| Crystal | System | Method | Remark | Result |
|---|---|---|---|---|
| OH-terminated α-cristobalite SiO2(101) with 4.9 OH nm⁻² as single silanols | reaction O-AlMe(OiPr)* + NH2 → O-AlMe(OCMe2)* + NH3 (hydrogen abstraction by a radical; following O-H* + AlMe2(OiPr) → O-AlMe(OiPr)* + CH4; the grafted Al is bonded to one O and one OH of the surface), cell area 1.63 nm² | transition-state theory on r²SCAN+rVV10 | not checked against measurements; depends by tenths of an eV on whether the radical is hydrogen-bonded; depends on whether the radical takes a hydrogen bond; the saddle may be that of another motion | log10 of the first-order rate constant in s⁻¹ for barrier crossing from the adsorbed state at 100 °C 11.0; log10 of the first-order rate constant in s⁻¹ for barrier crossing from the adsorbed state at 200 °C 11.4; log10 of the first-order rate constant in s⁻¹ for barrier crossing from the adsorbed state at 300 °C 11.7; log10 of the first-order rate constant in s⁻¹ for barrier crossing from the adsorbed state at 400 °C 11.9 |
| Hf0.5Zr0.5O2:Be (Pca2₁, 3.12% cation-site substitution, 1.56% of O sites vacant for charge balance) | (111) film with εxx = εyy = 0% in the film plane, one Zr16Hf15BeO63 SQS supercell, all polar units switched together via the tetragonal phase | HSE06 on r²SCAN+rVV10 geometries | the tetragonal structure is distorted | calculated bandgap energy (at the transition state) 5.5 eV |
| beta-SiC | substitutional Cu impurity at the Si site, net magnetization 2 μB (q = -1), 1 μB (q = -2) | DFT-r2SCAN | the spin is unsure | mass-weighted lattice relaxation ΔQ between the -1 and -2 charge states 0.75 amu^½ Å; maximum ionic displacement between the -1 and -2 charge states 0.06 Å |
| isolated In adatom on the clean p(2×2) buckled-dimer Ge(100) surface | - | transition-state theory on rev-vdW-DF2 with r²SCAN+rVV10's prefactor | the same calculation in r2SCAN+rVV10 missed its lab check on barriers; the search for paths was incomplete | surface-diffusion hop rate per path, second-lowest-barrier direction, 25 °C 3.7e+06 s⁻¹; surface-diffusion hop rate per path, second-lowest-barrier direction, 100 °C 5.5e+07 s⁻¹; surface-diffusion hop rate per path, second-lowest-barrier direction, 250 °C 1.2e+09 s⁻¹; surface-diffusion hop rate per path, second-lowest-barrier direction, 400 °C 6.4e+09 s⁻¹ |
| metathesis reaction Nb(CH3O)5(g) + SiH3N(CH3)2(g) → Nb(N(CH3)2)(CH3O)4(g) + SiH3OCH3(g) | - | ωB97X-D3(BJ) | - | molar entropy of the transition structure for elementary step 2 of 2 on the singlet PES relative to the separated reactants (298 K, 1 bar) -211.0 J/(mol K); zero-point energy contribution to the transition-state enthalpy relative to the separated reactants (singlet pathway, step 2 of 2) 7.1 kJ mol⁻¹ |
| rearranged form of bare monoclinic HfO2(001), then modified (O replaced by 2 F: 8.5 per nm²) | recoil ejection of F from the surface, kick along the outward normal to the F atom, which has 3 F-Hf bonds to the surface and lies 2.54 Å below the highest atom, 1.06 nm² cell at 0 K | r²SCAN molecular dynamics | not checked against measurements; it passes close to another atom; from the kinematics of one elastic head-on hit from behind, so not a sputtering threshold | He ion energy at which the maximum energy transfer equals the threshold recoil energy 29.3 eV; Ne ion energy at which the maximum energy transfer equals the threshold recoil energy 16.8 eV; Ar ion energy at which the maximum energy transfer equals the threshold recoil energy 19.3 eV; Kr ion energy at which the maximum energy transfer equals the threshold recoil energy 27.9 eV; Xe ion energy at which the maximum energy transfer equals the threshold recoil energy 38.1 eV; minimum incident electron energy to transfer the threshold recoil energy 129 keV |
| the aqueous cleavage of the Si-Ge bond of Si(GeH3)(OH)2-GeH3 (a cluster model of SiGe) by water | 2 further explicit waters, in pure water, associative path | ωB97M-V/SMD//B3LYP-D4 | this method missed its lab check | relative electronic energy of the pre-reactive complex (separated reactants set to zero) -43.5 kJ mol⁻¹; electronic energy of the first saddle point (Si–O bond formation) measured from the separated reactants 1.9 kJ mol⁻¹; ΔE_elec of the first intermediate (adduct) vs. separated reactants 2.7 kJ mol⁻¹; ΔE(TS2, Si–Ge cleavage) relative to separated reactants 31.0 kJ mol⁻¹; relative electronic energy of the second intermediate (bond cleaved, new group at the center, separated reactants set to zero) 30.3 kJ mol⁻¹; TS3 electronic energy (H transfer, vs. free reactants) 49.5 kJ mol⁻¹ |
| reaction AlH3(N(CH3)3)* → AlH3* + N(CH3)3* on Al/Ir-terminated IrAl(110) precovered with 15.6 Ir per nm² | supercell area of 1.02 nm² | harmonic transition-state theory on r²SCAN+rVV10//rev-vdW-DF2 | the same calculation in rev-vdW-DF2 missed its lab check on clean surfaces' barriers; a bond is so stretched that an adsorbate may be little more than its pieces; an adsorbed state may be short-lived; it may split as it lands; no saddle, and the path may rise further; may be too fast, as any rise to the separated fragments isn't counted | log10 of the rate constant of the forward reaction in s⁻¹ at 200 °C -8.9; log10 of the rate constant of the forward reaction in s⁻¹ at 300 °C -4.9; log10 of the rate constant of the forward reaction in s⁻¹ at 400 °C -2.1 |
| O at an interstitial site in amorphous In-Ga-Zn oxide (In:Ga:Zn = 10:1:1 at. ratio) | - | DFT-HSE06 | a learned potential made the glass; not checked against measurements; it may sooner change its charge at most sites; a lower hop is often missed | standard deviation over sites of the lowest single-hop barrier (charge -2, the spare oxide ion moves on) 0.32 eV; standard deviation over sites of the lowest single-hop barrier (charge 0, the O-O bond passes to another pair of O) 0.34 eV |
| Ga-Zn-O in the amorphous phase (Ga:Zn at. ratio 1:1) | Ga atom (bonded to 5 O; 3.49 Å from the defect) at interstitial H (charge -1; as H on metal; nearest metals Ga at 1.6 Å, Zn at 2.1 Å, Ga at 2.9 Å, Zn at 3.0 Å and Zn at 3.3 Å) | DFT-r2SCAN | not checked against measurements; a learned potential made the glass; usually not the lowest form at this charge; without the cell's charged background, about 0.2 eV higher per unit of positive charge; with the core hole its sign may differ | initial-state Ga 1s core-level shift (CLS) from the mean Ga binding energy in the defect-free film 0.15 eV; initial-state ΔBE(Ga 1s) vs. the same atom without the defect -0.05 eV |
| the gas-phase dissociative ionization e⁻ + Nb(O)H(OiPr)2 → NbH(OiPr)2 + O⁺ + 2 e⁻ | - | PBE0-D3(BJ)//ωB97X-D3(BJ) | not checked against measurements | minimum energy thermochemically required for the reaction at 0 K 21.25 eV |
| rocksalt MgO | substitutional Ti impurity at the Mg site paired with H at an interstitial site, charge -1, C3v symmetry, local vibrational mode: the 2nd highest of 2, 2-fold degenerate | DFT-r2SCAN | - | H→D isotope shift of the defect's harmonic vibrational frequency -455.3 cm^-1; harmonic isotopic frequency ratio ω_H/ωD (D substituted for the H atom of the defect) 1.391 |